| Formula | Space group | Functional | Remark | E_form [eV/atom] | expt. |
|---|---|---|---|---|---|
| Ag2PdSn | P-6m2 | DFT-r2SCAN | - | 0.1 | - |
| chalcopyrite copper indium selenide | I-42d | BLYP | doubtful: it includes the strain energy of another functional's geometry | -0.5 | formation enthalpy = -200 kJ/mol |
| ordered In0.4Ga0.6As0.8Sb0.2 | Imm2 | WC | doubtful: it includes the strain energy of another functional's geometry | -0.2 | - |
| BaMgAsF | P4/nmm | r2SCAN+SOC | doubtful: it includes the strain energy of another functional's geometry | -2.3 | - |
| KHfBr2Cl | Cmcm | DFT-PBEsol | - | -1.4 | - |
| Ca3Zn | Pnma | DFT-r2SCAN | - | -0.1 | - |
| Mg2LaZn4 | I4/mmm | optB88-vdW | - | -0.2 | - |
| PtCu6 | R-3 | DFT-PBEsol | - | -0.1 | - |
| Ti2In | Cmcm | DFT-HSE06 | doubtful: it includes the strain energy of another functional's geometry | -0.2 | - |
| Ga3Al4N7 | R-3m | DFT (LDA) | doubtful: it includes the strain energy of another functional's geometry | -1.3 | - |
| Ba4SbBr5 | C2/m | PET-MAD-S 1.6 (machine-learned potential) | - | -2.3 | - |
| Lu2C3N6 | R32 | DFT-PBEsol | - | -0.8 | - |
| LaNiGe | P6_3/mmc | PET-OMat-S (machine-learned potential) | - | -0.7 | - |
| Rb2MnI6 | Fm-3m | DFT-r2SCAN | - | -1.2 | - |
| Ca2Ag | P-62m | rMS-RPBEl | doubtful: it includes the strain energy of another functional's geometry | -0.2 | - |
| MoCr | Fd-3m | DFT-PBEsol | - | 0.1 | - |
| Ga6NP3As2 | Pm | PET-OMAD-S (machine-learned potential) | - | -0.3 | - |
| CdSbO2F | P21/m | r2SCAN+D3(BJ) | - | -1.7 | - |
| Rh2AgZn3 | P4/mmm | DFT-r2SCAN | - | -0.3 | - |
| Fe2Pd4Ni5 | C2/m | MACE-MPA-0 (machine-learned potential) | - | 0.0 | - |
| Sc3Au3ZnSn2 | Amm2 | DFT-PBEsol | - | -0.7 | - |
| CaY2Au2CuIn3 | Amm2 | DFT-PBEsol | - | -0.7 | - |
| Ga2Sn4BiAs | I-4 | DFT-r2SCAN | - | 0.0 | - |
| ordered Ba0.5Sr0.5Tl2S2 | P2/m | BEEF-vdW | - | -1.2 | - |